Calculated properties

At the PBE level, a hexagonal Al4P2S3(11-20) slab in P-6m2 (thickness t = 7.5 Å) shows a surface energy σ of 0.83 J/m^2. According to r²SCAN, a cubic AlPdLi2(110) slab in F-43m (thickness t = 4.3 Å) (remark: doubtful: it includes the strain energy of another functional's geometry) has a surface energy σ of 0.86 J/m^2. According to PBE+D3, a monoclinic BiNa2SbO4(100) slab in C2 (thickness t = 8.8 Å) (remark: doubtful: it includes the strain energy of another functional's geometry) has a surface energy σ of 0.66 J/m^2. According to LDA, the (010) surface of RhCo2 in Immm (5.4 Å film) (remark: doubtful: it includes the strain energy of another functional's geometry) has a surface energy σ of 3.07 J/m^2. According to PBEsol, a hexagonal WHfN2(11-20) slab in P-6m2 (thickness t = 5.8 Å) has a surface energy σ of 2.70 J/m^2. According to PBEsol, a monoclinic Cd4BeSe2Te3(010) slab in Cm (thickness t = 8.7 Å) has a surface energy σ of 0.29 J/m^2. At the SevenNet-l3i5+D3(BJ) (machine-learned potential) level, a trigonal In3As2Sb(11-20) slab in P3m1 (thickness t = 8.8 Å) shows a surface energy σ of 0.52 J/m^2. At the PBEsol level, the (001) surface of C54 TiSi2 in Fddd (4.3 Å film) shows a surface energy σ of 2.07 J/m^2. According to SevenNet-0 (machine-learned potential), the (11-20) surface of PdNiSi in P3m1 (4.0 Å film) has a surface energy σ of 1.18 J/m^2. According to LDA, a rhombohedral Ga2Li3(0001) slab in R-3m (thickness t = 18.4 Å) (remark: doubtful: it includes the strain energy of another functional's geometry) has a surface energy σ of 2.10 J/m^2. According to r²SCAN+rVV10, the (11-20) surface of Zr2Rh2BiSb in R3m (9.0 Å film) (remark: doubtful: it includes the strain energy of another functional's geometry) has a surface energy σ of 1.78 J/m^2. At the PBEsol level, a tetragonal InNa3(100) slab in I4/mmm (thickness t = 4.8 Å) shows a surface energy σ of 0.28 J/m^2. According to PW91, a rutile VO2(100) slab in P42/mnm (thickness t = 4.5 Å) (remark: doubtful: it includes the strain energy of another functional's geometry) has a surface energy σ of 0.73 J/m^2. At the PBE level, a tetragonal In4CuAg(100) slab in I422 (thickness t = 13.7 Å) (remark: doubtful) shows a surface energy σ of 0.49 J/m^2. At the PBE level, a trigonal ordered In0.5Al0.5N(11-20) slab in P3m1 (thickness t = 8.3 Å) shows a surface energy σ of 1.30 J/m^2. According to PBE, the (11-20) surface of VSi3C4 in P3m1 (7.8 Å film) has a surface energy σ of 2.35 J/m^2.